Calculated properties

formula; theory; C–C separation in the transition state of the bond undergoing scission [Å]; transition-state imaginary-mode wavenumber with immobile slab atoms, sign dropped [1/cm]; net charge on the adsorbate at the saddle point (Bader partitioning) [e]; ZPE difference between transition state and initial state [eV]
decomposition of adsorbed CC(O)CHC(O)O to adsorbed OC(O)CHCO and adsorbed atomic carbon on the Rh(100) surface; rev-vdW-DF2; 1.93; 399; -1.25; -0.07